Simulation summary

[LDA] Pb3ZrTi2O9 in Pmm2, Cl_{O} (site 3 of 6), 1 in 18: lattice constant a = 3.902 Å, lattice constant b = 11.63 Å, lattice constant c = 4.609 Å, mean distance from the doped site to its nearest neighbour = 2.497 Å, change in volume per atom = 8.259 %
[PBE+D3(BJ)] Pt3S2Se4 in P-3m1: density of states within about 0.4 eV of the Fermi level = 0.232 states/eV per atom
[PBE] Zr3WCoRuSi3 in Pm: volume = 16 Å³ per atom
[HSE06@PBE] InGaAl2S6 (010) surface in Cm, 7.4 Å film: ionization energy = 6.1 eV
[r2SCAN] Si6C5Ge in Pmm2, In substituting for Si (site 1 of 4), 1 in 24: substitution energy = 1.6 eV
[PBE] CoNiSi4 in P4/mmm, V_{Co}^×, 24-atom cell: density of states within about 0.4 eV of the Fermi level = 0.231 states/eV per atom
[LDA] C40 vanadium disilicide (0001) surface, 4.2 Å film: calculated band gap = 0.0 eV; vs lab value: bulk VSi2 (P6222): band gap 0 eV (a metal, no gap)
[PBEsol] coesite (silica) in C2/c, Al_{Si} (site 2 of 2), 1 in 8: net spin moment of the cell = 1 μB, largest spin moment on one atom = 0.175 μB
[PBE] CsTlI3 in Pm-3m: density = 4.806 g/cm³, mean distance to the nearest neighbour = 3.402 Å, lattice constant a = 6.284 Å, mean distance from I to its 2 nearest neighbours = 3.142 Å
[PBE] InAl2GaO6 in Cm (remark: doubtful: it includes the strain energy of another functional's geometry): energy of mixing from InGa3O6 and InAl3O6 in the Cm structure = -1.151 meV/atom
[EAM (force field)] Ni2CuAg3 in Amm2: volume = 15 Å³ per atom
[SevenNet-0 (machine-learned potential)] Zr3CN2 in P-3m1, Hf substituting for Zr (next to 3 C and 3 N), 1 in 12: substitution energy = -0.2 eV